First-principles data

With r2SCAN, we obtain for YNi4Zn in P-6m2, hexagonal a bulk modulus −V(∂P/∂V) of 149 GPa. With r2SCAN, we obtain for BiSc3S6 in P2_1/m, monoclinic a bulk modulus −V(∂P/∂V) of 73.3 GPa. Calculations on Ba3CaSi2O8 in P-3m1, trigonal with r2SCAN yield a bulk modulus −V(∂P/∂V) of 91.0 GPa. With r2SCAN, we obtain for In2GaAlS6 in C2/c, monoclinic a bulk modulus −V(∂P/∂V) of 33.2 GPa. Calculations on CdGa4Sb4S in R3m, rhombohedral with r2SCAN+rVV10 yield a bulk modulus −V(∂P/∂V) of 56.5 GPa. Calculations on Cu2Al2Te3Se in C2, monoclinic with r2SCAN+rVV10 yield a bulk modulus −V(∂P/∂V) of 62.1 GPa.